* PbInAlF6 (space group P312): PET-MAD-S 1.6 (machine-learned potential) formation energy from the elements -2.91 eV atom⁻¹
* TiPdZn6 (space group C2/m): PET-OMAD-S (machine-learned potential) lowest optical phonon frequency at Γ (imaginary shown as negative) 78.04 cm^-1